With r2SCAN+rVV10, we obtain for a free-standing (100) film of 6 cation layers cut from monoclinic (P21/c) HfO2 (with 1 × (O replaced by NH) on each face per 27 Å² cell) (remark: not checked against measurements) a surface stress σs parallel to the 5.18 Å side of the cell (+ tensile, − compressive) of -0.54 N/m, a surface stress ⊥ 5.18 Å cell edge (+ tensile, − compressive) of -2.22 N/m and an unsigned shear surface stress along the cell's 5.18 Å side of 0.48 N/m.
Calculations on a free-standing ZrO2 slab (parent phase: non-polar orthorhombic Pbcn, orientation: (110), cation layers: 4) (indexed on a 5.0 × 5.6 × 5.2 Å cell, with 3 H2O taken up on each face per 39 Å² cell) with r2SCAN+rVV10 (remark: not checked against measurements; the Pbcn crystal isn't quite a minimum; it may have no barrier to the lower form; only metastable) yield a surface stress σs parallel to the 5.18 Å side of the cell (+ tensile, − compressive) of 3.06 N/m, a surface stress ⊥ 5.18 Å cell edge (+ tensile, − compressive) of 3.98 N/m and an unsigned shear surface stress along the cell's 5.18 Å side of 2.26 N/m.